| Crystal | Symmetry | Case | Functional | Harmonic wavenumber (64-site cell, one k-point) [cm-1] |
|---|---|---|---|---|
| zinc-blende SiGe | F-43m | P on Ge's site, an ordered alloy, charge +1, Td symmetry, local vibrational mode: the highest of 2, 3-fold degenerate | HSE06 at r2SCAN's lattice | 435 |